[rev-vdW-DF2] Ba3Pt7Ga2 in C2/m (remark: doubtful: it includes the strain energy of another functional's geometry): energy of formation = -0.77 eV/atom
[LDA] In5Sb2PS3 in Pmm2 (remark: doubtful: it includes the strain energy of another functional's geometry): energy of formation = -0.28 eV/atom
[PBEsol] Zn2Hg2S3Se in Pm: energy of formation = -0.47 eV/atom
[PET-OMat-S (machine-learned potential)] NbVCo2 in P4/mmm: energy of formation = -0.12 eV/atom
[LDA] beta-V2O5 (remark: doubtful: it includes the strain energy of another functional's geometry): energy of formation = -2.57 eV/atom; vs expt.: V2O5 (Pmmn): formation enthalpy = -1556 kJ/mol, or -2.3033 eV/atom (298 K)
[HSE06] Zr2Mo3Si4 in P21/c (remark: doubtful: it includes the strain energy of another functional's geometry): energy of formation = -0.75 eV/atom
[LDA] CsKPb2Br6 in Amm2 (remark: doubtful: it includes the strain energy of another functional's geometry): energy of formation = -1.51 eV/atom
[PBEsol] Ti3Ru3IrPt2Sn3 in Imm2: energy of formation = -0.60 eV/atom
[rev-vdW-DF2] Zr4N4AtI3 in Fmm2: energy of formation = -1.63 eV/atom
[r2SCAN] TaCoNi in I4mm (remark: doubtful: it includes the strain energy of another functional's geometry): energy of formation = -0.17 eV/atom
[r²SCAN+SOC] Zr6ZnSb2 in P-62m (remark: doubtful: it includes the strain energy of another functional's geometry): energy of formation = -0.63 eV/atom
[SevenNet-l3i5 (machine-learned potential)] MgNi4As2 in P42/mnm: energy of formation = -0.37 eV/atom
[SCAN+rVV10] Nb2TiC3 in C2/m (remark: doubtful: it includes the strain energy of another functional's geometry): energy of formation = -0.81 eV/atom
[PET-OMat-S (machine-learned potential)] InAlBP3 in Pmn21: energy of formation = -0.22 eV/atom
[HSE06] WMoGe2Si2 in Amm2 (remark: doubtful: it includes the strain energy of another functional's geometry): energy of formation = -0.24 eV/atom
[SG4] Hf3Zn3N in Fd-3m (remark: doubtful: it includes the strain energy of another functional's geometry): energy of formation = -0.79 eV/atom
[HSE06] V2IrC in R3m (remark: doubtful: it includes the strain energy of another functional's geometry): energy of formation = -0.67 eV/atom
[r²SCAN+D3(BJ)-ATM] Pd8InSn2 in Immm: energy of formation = -0.51 eV/atom
[PBEsol] Zr3TiNi4In2Sb2 in C2: energy of formation = -0.63 eV/atom
[rev-vdW-DF2] Tl2HgSe2 in Pbam (remark: doubtful: it includes the strain energy of another functional's geometry): energy of formation = -0.25 eV/atom
[PET-OMat-S (machine-learned potential)] Fe3Co3Ni in I4mm: energy of formation = 0.01 eV/atom
[WC] Y2Cu3AlGa in Cm (remark: doubtful: it includes the strain energy of another functional's geometry): energy of formation = -0.40 eV/atom
[r2SCAN] La2Y6AgAu3 in I4mm: energy of formation = -0.52 eV/atom
[r²SCAN+SOC] NbCuTe2 in P21/m (remark: doubtful: it includes the strain energy of another functional's geometry): energy of formation = -0.39 eV/atom